At the r²SCAN + spin-orbit coupling level, mobile holes (h⁺) in orthorhombic calcium titanium oxide in Pnma, #62 shows a Seebeck coefficient at 900 K and a carrier concentration of 1e+18 cm⁻³ of 911 μV K⁻¹, a Seebeck coefficient at 900 K and a carrier concentration of 1e+19 cm⁻³ of 713 μV K⁻¹, a Seebeck coefficient at 900 K and a carrier concentration of 1e+20 cm⁻³ of 515 μV K⁻¹ and a Seebeck coefficient at 900 K and a carrier concentration of 1e+21 cm⁻³ of 318 μV K⁻¹.
According to r²SCAN + spin-orbit coupling, mobile holes (h⁺) in β-quartz beryllium difluoride (remark: The holes are so heavy that they may hop rather than move in bands, which the calculation assumes) has a Seebeck coefficient at 900 K and a carrier concentration of 1e+18 cm⁻³ of 917 μV K⁻¹, a Seebeck coefficient at 900 K and a carrier concentration of 1e+19 cm⁻³ of 719 μV K⁻¹, a Seebeck coefficient at 900 K and a carrier concentration of 1e+20 cm⁻³ of 521 μV K⁻¹ and a Seebeck coefficient at 900 K and a carrier concentration of 1e+21 cm⁻³ of 321 μV K⁻¹.
According to r²SCAN + spin-orbit coupling, electron transport in NaLi2AsO4 in Pmn21, #31 has a Seebeck coefficient at 900 K and a carrier concentration of 1e+18 cm⁻³ of -555 μV K⁻¹, a Seebeck coefficient at 900 K and a carrier concentration of 1e+19 cm⁻³ of -358 μV K⁻¹ and a Seebeck coefficient at 900 K and a carrier concentration of 1e+20 cm⁻³ of -173 μV K⁻¹.
According to HSE06 + spin-orbit coupling, electron transport in KBa4Sb3O in I4/mcm, #140 has a Seebeck coefficient at 900 K and a carrier concentration of 1e+18 cm⁻³ of -752 μV K⁻¹, a Seebeck coefficient at 900 K and a carrier concentration of 1e+19 cm⁻³ of -555 μV K⁻¹, a Seebeck coefficient at 900 K and a carrier concentration of 1e+20 cm⁻³ of -355 μV K⁻¹ and a Seebeck coefficient at 900 K and a carrier concentration of 1e+21 cm⁻³ of -148 μV K⁻¹.
According to r²SCAN + spin-orbit coupling, electron transport in Li2SeO4·H2O in P21, #4 has a Seebeck coefficient at 900 K and a carrier concentration of 1e+18 cm⁻³ of -593 μV K⁻¹, a Seebeck coefficient at 900 K and a carrier concentration of 1e+19 cm⁻³ of -396 μV K⁻¹, a Seebeck coefficient at 900 K and a carrier concentration of 1e+20 cm⁻³ of -206 μV K⁻¹ and a Seebeck coefficient at 900 K and a carrier concentration of 1e+21 cm⁻³ of -59 μV K⁻¹.
At the r²SCAN + spin-orbit coupling level, electron transport in ordered CdTe0.75Se0.25 in P-43m, #215 shows a Seebeck coefficient at 900 K and a carrier concentration of 1e+18 cm⁻³ of -340 μV K⁻¹ and a Seebeck coefficient at 900 K and a carrier concentration of 1e+19 cm⁻³ of -167 μV K⁻¹.
According to HSE06 + spin-orbit coupling, holes in ZnBeS2 in Pmn21 has a Seebeck coefficient at 900 K and a carrier concentration of 1e+18 cm⁻³ of 667 μV K⁻¹, a Seebeck coefficient at 900 K and a carrier concentration of 1e+19 cm⁻³ of 469 μV K⁻¹, a Seebeck coefficient at 900 K and a carrier concentration of 1e+20 cm⁻³ of 274 μV K⁻¹ and a Seebeck coefficient at 900 K and a carrier concentration of 1e+21 cm⁻³ of 122 μV K⁻¹.
At the r²SCAN + spin-orbit coupling level, mobile holes (h⁺) in calcium pyroniobate (Ca2Nb2O7) in Cmc21, #36 shows a Seebeck coefficient at 900 K and a carrier concentration of 1e+18 cm⁻³ of 797 μV K⁻¹, a Seebeck coefficient at 900 K and a carrier concentration of 1e+19 cm⁻³ of 599 μV K⁻¹, a Seebeck coefficient at 900 K and a carrier concentration of 1e+20 cm⁻³ of 401 μV K⁻¹ and a Seebeck coefficient at 900 K and a carrier concentration of 1e+21 cm⁻³ of 208 μV K⁻¹.
According to r²SCAN + spin-orbit coupling, mobile holes (h⁺) in ordered Mg0.25Hg0.5Cd0.25Te in I-42m, #121 (remark: The undoped crystal's own electrons and holes change the coefficient by 10 μV/K or more up to 10¹⁸ per cm³ at 600 K and up to 10¹⁹ at 900 K, and the second set's often at heavier doping and lower temperature too. Those values, of which some even have their sign reversed, hang on the gap, and on giving electrons and holes the same relaxation time. r2SCAN usually makes a gap too narrow. HSE06 gives these bands a gap of 0.85 eV) has a Seebeck coefficient at 900 K and a carrier concentration of 1e+18 cm⁻³ of -13 μV K⁻¹, a Seebeck coefficient at 900 K and a carrier concentration of 1e+19 cm⁻³ of 401 μV K⁻¹, a Seebeck coefficient at 900 K and a carrier concentration of 1e+20 cm⁻³ of 238 μV K⁻¹ and a Seebeck coefficient at 900 K and a carrier concentration of 1e+21 cm⁻³ of 93 μV K⁻¹.
According to HSE06 + spin-orbit coupling, mobile holes (h⁺) in Mg4Nb2O9 in P-3c1, #165 has a Seebeck coefficient at 900 K and a carrier concentration of 1e+18 cm⁻³ of 827 μV K⁻¹, a Seebeck coefficient at 900 K and a carrier concentration of 1e+19 cm⁻³ of 629 μV K⁻¹, a Seebeck coefficient at 900 K and a carrier concentration of 1e+20 cm⁻³ of 431 μV K⁻¹ and a Seebeck coefficient at 900 K and a carrier concentration of 1e+21 cm⁻³ of 233 μV K⁻¹.
According to r²SCAN + spin-orbit coupling, mobile holes (h⁺) in GaAl2As3 in Cc, #9 has a Seebeck coefficient at 900 K and a carrier concentration of 1e+18 cm⁻³ of 666 μV K⁻¹, a Seebeck coefficient at 900 K and a carrier concentration of 1e+19 cm⁻³ of 468 μV K⁻¹, a Seebeck coefficient at 900 K and a carrier concentration of 1e+20 cm⁻³ of 278 μV K⁻¹ and a Seebeck coefficient at 900 K and a carrier concentration of 1e+21 cm⁻³ of 123 μV K⁻¹.
At the r²SCAN + spin-orbit coupling level, mobile holes (h⁺) in ilmenite cadmium titanium oxide shows a Seebeck coefficient at 900 K and a carrier concentration of 1e+18 cm⁻³ of 873 μV K⁻¹, a Seebeck coefficient at 900 K and a carrier concentration of 1e+19 cm⁻³ of 674 μV K⁻¹, a Seebeck coefficient at 900 K and a carrier concentration of 1e+20 cm⁻³ of 476 μV K⁻¹ and a Seebeck coefficient at 900 K and a carrier concentration of 1e+21 cm⁻³ of 278 μV K⁻¹.
At the HSE06 + spin-orbit coupling level, mobile holes (h⁺) in La4N2S3 in Pnnm, #58 shows a Seebeck coefficient at 900 K and a carrier concentration of 1e+18 cm⁻³ of 681 μV K⁻¹, a Seebeck coefficient at 900 K and a carrier concentration of 1e+19 cm⁻³ of 483 μV K⁻¹, a Seebeck coefficient at 900 K and a carrier concentration of 1e+20 cm⁻³ of 286 μV K⁻¹ and a Seebeck coefficient at 900 K and a carrier concentration of 1e+21 cm⁻³ of 113 μV K⁻¹.
According to r²SCAN + spin-orbit coupling, electrons in GeAs2O7 in P-1 has a Seebeck coefficient at 900 K and a carrier concentration of 1e+18 cm⁻³ of -535 μV K⁻¹, a Seebeck coefficient at 900 K and a carrier concentration of 1e+19 cm⁻³ of -338 μV K⁻¹ and a Seebeck coefficient at 900 K and a carrier concentration of 1e+20 cm⁻³ of -156 μV K⁻¹.
According to HSE06 + spin-orbit coupling, mobile holes (h⁺) in lithium hexafluoroaurate (LiAuF6) in R-3, #148 (remark: The holes are so heavy that they may hop rather than move in bands, which the calculation assumes) has a Seebeck coefficient at 900 K and a carrier concentration of 1e+18 cm⁻³ of 865 μV K⁻¹, a Seebeck coefficient at 900 K and a carrier concentration of 1e+19 cm⁻³ of 667 μV K⁻¹, a Seebeck coefficient at 900 K and a carrier concentration of 1e+20 cm⁻³ of 469 μV K⁻¹ and a Seebeck coefficient at 900 K and a carrier concentration of 1e+21 cm⁻³ of 268 μV K⁻¹.
At the HSE06 + spin-orbit coupling level, electron transport in LaInTe2 in Amm2, #38 shows a Seebeck coefficient at 900 K and a carrier concentration of 1e+18 cm⁻³ of -126 μV K⁻¹, a Seebeck coefficient at 900 K and a carrier concentration of 1e+19 cm⁻³ of -289 μV K⁻¹, a Seebeck coefficient at 900 K and a carrier concentration of 1e+20 cm⁻³ of -206 μV K⁻¹ and a Seebeck coefficient at 900 K and a carrier concentration of 1e+21 cm⁻³ of -91 μV K⁻¹.
At the r²SCAN + spin-orbit coupling level, mobile holes (h⁺) in CaMg2F6 in C2/m, #12 (remark: The holes are so heavy that they may hop rather than move in bands, which the calculation assumes) shows a Seebeck coefficient at 900 K and a carrier concentration of 1e+18 cm⁻³ of 941 μV K⁻¹, a Seebeck coefficient at 900 K and a carrier concentration of 1e+19 cm⁻³ of 743 μV K⁻¹, a Seebeck coefficient at 900 K and a carrier concentration of 1e+20 cm⁻³ of 544 μV K⁻¹ and a Seebeck coefficient at 900 K and a carrier concentration of 1e+21 cm⁻³ of 346 μV K⁻¹.
At the r²SCAN + spin-orbit coupling level, mobile holes (h⁺) in rubidium metaarsenite (RbAsO2) in Pbcm, #57 (remark: The holes are so heavy that they may hop rather than move in bands, which the calculation assumes) shows a Seebeck coefficient at 900 K and a carrier concentration of 1e+18 cm⁻³ of 851 μV K⁻¹, a Seebeck coefficient at 900 K and a carrier concentration of 1e+19 cm⁻³ of 652 μV K⁻¹, a Seebeck coefficient at 900 K and a carrier concentration of 1e+20 cm⁻³ of 454 μV K⁻¹ and a Seebeck coefficient at 900 K and a carrier concentration of 1e+21 cm⁻³ of 255 μV K⁻¹.
According to r²SCAN + spin-orbit coupling, electron transport in TiAsTe in Immm, #71 (remark: The undoped crystal's own electrons and holes change the coefficient by 10 μV/K or more up to 10²⁰ per cm³ at 300 K, up to 10²¹ at 600 K and up to 10²¹ at 900 K, and the second set's often at heavier doping and lower temperature too. Those values, of which some even have their sign reversed, hang on the overlap, and on giving electrons and holes the same relaxation time. r2SCAN can close a real gap. HSE06 gives these bands no gap) has a Seebeck coefficient at 900 K and a carrier concentration of 1e+18 cm⁻³ of -22 μV K⁻¹, a Seebeck coefficient at 900 K and a carrier concentration of 1e+19 cm⁻³ of -23 μV K⁻¹, a Seebeck coefficient at 900 K and a carrier concentration of 1e+20 cm⁻³ of -30 μV K⁻¹ and a Seebeck coefficient at 900 K and a carrier concentration of 1e+21 cm⁻³ of -71 μV K⁻¹.
At the r²SCAN + spin-orbit coupling level, electrons in Mg2AuGaSe4 in I-42m shows a Seebeck coefficient at 900 K and a carrier concentration of 1e+18 cm⁻³ of -400 μV K⁻¹, a Seebeck coefficient at 900 K and a carrier concentration of 1e+19 cm⁻³ of -212 μV K⁻¹ and a Seebeck coefficient at 900 K and a carrier concentration of 1e+20 cm⁻³ of -77 μV K⁻¹.
At the HSE06 + spin-orbit coupling level, electron transport in Sr5Nb4O15 in P-3m1, #164 shows a Seebeck coefficient at 900 K and a carrier concentration of 1e+18 cm⁻³ of -779 μV K⁻¹, a Seebeck coefficient at 900 K and a carrier concentration of 1e+19 cm⁻³ of -580 μV K⁻¹, a Seebeck coefficient at 900 K and a carrier concentration of 1e+20 cm⁻³ of -384 μV K⁻¹ and a Seebeck coefficient at 900 K and a carrier concentration of 1e+21 cm⁻³ of -197 μV K⁻¹.
According to r²SCAN + spin-orbit coupling, electron transport in gallium orthotantalate (GaTaO4) in C2/m, #12 has a Seebeck coefficient at 900 K and a carrier concentration of 1e+18 cm⁻³ of -783 μV K⁻¹, a Seebeck coefficient at 900 K and a carrier concentration of 1e+19 cm⁻³ of -584 μV K⁻¹, a Seebeck coefficient at 900 K and a carrier concentration of 1e+20 cm⁻³ of -386 μV K⁻¹ and a Seebeck coefficient at 900 K and a carrier concentration of 1e+21 cm⁻³ of -190 μV K⁻¹.
At the HSE06 + spin-orbit coupling level, electron transport in CuP4N7 in Pmn21, #31 shows a Seebeck coefficient at 900 K and a carrier concentration of 1e+18 cm⁻³ of -789 μV K⁻¹, a Seebeck coefficient at 900 K and a carrier concentration of 1e+19 cm⁻³ of -590 μV K⁻¹, a Seebeck coefficient at 900 K and a carrier concentration of 1e+20 cm⁻³ of -392 μV K⁻¹ and a Seebeck coefficient at 900 K and a carrier concentration of 1e+21 cm⁻³ of -193 μV K⁻¹.
According to HSE06 + spin-orbit coupling, mobile holes (h⁺) in ordered CdTe0.8Se0.2 in P3m1, #156 has a Seebeck coefficient at 900 K and a carrier concentration of 1e+18 cm⁻³ of 531 μV K⁻¹, a Seebeck coefficient at 900 K and a carrier concentration of 1e+19 cm⁻³ of 358 μV K⁻¹, a Seebeck coefficient at 900 K and a carrier concentration of 1e+20 cm⁻³ of 199 μV K⁻¹ and a Seebeck coefficient at 900 K and a carrier concentration of 1e+21 cm⁻³ of 84 μV K⁻¹.